TiCp(OMe)3 adsorbed on α-cristobalite SiO2(101) with 4.9 single silanols per nm² (coverage 0.61 per nm², intact) was studied in rev-vdW-DF2//r²SCAN+rVV10 (remark: the same calculation in r2SCAN+rVV10 missed its lab check), where its adsorption energy E_ads (negative = exothermic) equals -1.11 eV.
Within rev-vdW-DF2//r²SCAN+rVV10, SiMe3(NHSiMe3) adsorbed on bare Si(100), with buckled dimers (p(2×2)) (coverage 0.85 per nm², intact) (remark: the same calculation in r2SCAN+rVV10 missed its lab check; at best metastable, as a reacted form is lower in r2SCAN+rVV10) is found to have an adsorption energy E_ads (negative = exothermic) of -1.04 eV.